Simulation summary

Within rVV10, monoclinic Mo5Cr [#12] (uniaxial strain ε = +1% along [010]) is found to have a density of states within about 0.2 eV of the Fermi level of 0.659 states/eV per atom.
tetragonal Nb3Au2 [#139] (uniaxial strain ε = +3% along [001]) was studied in WC, where its density of states within about 0.2 eV of the Fermi level equals 0.731 states/eV per atom.
Within LAK, Mo5Ag3 [C2/m] is found to have a density of states within about 0.2 eV of the Fermi level of 0.793 states/eV per atom.
La3ScPt4 [P4/mmm] (on the lattice of Ca3ScPt4) was studied in mBEEF (remark: doubtful), where its density of states within about 0.2 eV of the Fermi level equals 0.623 states/eV per atom.
Within LDA, Ti5W4Al [P4/mmm] is found to have a density of states within about 0.2 eV of the Fermi level of 1.252 states/eV per atom.
tetragonal HfMo8 [#139] was studied in PBEsol, where its density of states within about 0.2 eV of the Fermi level equals 0.522 states/eV per atom, its shear modulus (Hill average) equals 113.6 GPa, its Young's modulus (Hill average) equals 296.3 GPa, its elastic constant C11 equals 438.4 GPa, its elastic constant C12 equals 159.8 GPa and its elastic constant C13 equals 154.5 GPa.
Within r2SCAN, tetragonal ZnY2Pd3 [#123] (biaxially strained by +1% in the (001) plane) (remark: doubtful: the k-mesh, or the interpolation on it, may be too coarse) is found to have a density of states within about 0.2 eV of the Fermi level of 0.461 states/eV per atom, an energy relative to the unstrained cell of 1.928 meV/atom and a mean in-plane stress, positive in tension of 1.742 GPa.
orthorhombic HfNi2Ru4Zn [#38] ((001)-plane biaxial strain: -2.25%, cell clamped out of plane) was studied in AM05, where its density of states within about 0.2 eV of the Fermi level equals 0.898 states/eV per atom.
Within PBEsol, ScNi2 [Fd-3m] is found to have a density of states within about 0.2 eV of the Fermi level of 0.714 states/eV per atom.
rhombohedral Ti3NiS6 [#148] (uniaxial strain ε = +3% along [1-100]) was studied in MS1, where its density of states within about 0.2 eV of the Fermi level equals 0.365 states/eV per atom.
Within rev-vdW-DF2+SOC, Co2NiAl3 [P4/mmm] is found to have a density of states within about 0.2 eV of the Fermi level of 0.594 states/eV per atom.
Ca2IrAlO6 [C2/m] was studied in OFR2, where its density of states within about 0.2 eV of the Fermi level equals 0.499 states/eV per atom, its spin polarisation near the Fermi level equals -21.00 % and its largest spin moment on one atom equals 0.736 μB.
monoclinic Sc4AsSe4 [#12] was studied in PBEsol, where its density of states within about 0.2 eV of the Fermi level equals 0.259 states/eV per atom, its shear modulus (Hill average) equals 45.15 GPa, its Young's modulus (Hill average) equals 109.8 GPa, its Poisson's ratio (Hill average) equals 0.216, its longitudinal speed of sound in a polycrystal equals 5.050 km/s and its transverse speed of sound in a polycrystal equals 3.038 km/s.
orthorhombic Hf5Cr [#65] (fixed Ti5Cr cell) was studied in EV93, where its density of states within about 0.2 eV of the Fermi level equals 1.007 states/eV per atom.
Within PBEsol, hexagonal Pt5Au [#189] (fixed Pt5Cu cell) is found to have a density of states within about 0.2 eV of the Fermi level of 1.605 states/eV per atom, a shear modulus (Hill average) of 69.43 GPa, a Young's modulus (Hill average) of 195.3 GPa, an elastic constant C11 of 464.9 GPa, an elastic constant C12 of 318.2 GPa and an elastic constant C13 of 266.3 GPa.
Au4In3Sn3 [P3m1] was studied in LDA (remark: doubtful), where its density of states within about 0.2 eV of the Fermi level equals 0.310 states/eV per atom.